{"compound": "Ta3Au4Cd3", "space_group": "P4/mmm", "method": "PBEsol", "compression modulus [GPa]": 143}
{"compound": "orthorhombic Hf₅Sc₂N₈", "space_group": "Immm", "method": "r²SCAN", "compression modulus [GPa]": 242}
{"compound": "trigonal Pb₂Ba", "space_group": "P3̄m1", "method": "r²SCAN", "compression modulus [GPa]": 32}
{"compound": "rhombohedral MoVSc₂C₄", "space_group": "R3̄m", "method": "r²SCAN", "compression modulus [GPa]": 231}
{"compound": "α-Zr₅Si₄", "method": "r²SCAN", "compression modulus [GPa]": 140}
{"compound": "cubic Ni₄MgTh", "space_group": "F4̄3m", "method": "r²SCAN", "compression modulus [GPa]": 139}
{"compound": "Cs3Rb5(SH)4I4", "space_group": "P4", "method": "r2SCAN+rVV10", "compression modulus [GPa]": 16}
{"compound": "orthorhombic InFeO₃", "space_group": "Pnma", "method": "r2SCAN+U", "compression modulus [GPa]": 195}
{"compound": "Mg4PdPtAg2", "space_group": "P4/mmm", "method": "r2SCAN+rVV10", "compression modulus [GPa]": 96}
{"compound": "TlMoO4", "space_group": "P-3", "method": "r²SCAN", "compression modulus [GPa]": 13}
{"compound": "YAlF6", "space_group": "R-3", "method": "r²SCAN", "compression modulus [GPa]": 11}
{"compound": "rhombohedral Au₃SbS₃", "space_group": "R3c", "method": "r²SCAN", "compression modulus [GPa]": 32}